Simulation summary

ScGe2SbTe5 (P3m1); DFT-LDA (remark: doubtful); electron effective mass 0.26 m_e
W2SSe3, sheet; PW91; electron effective mass 0.34 m_e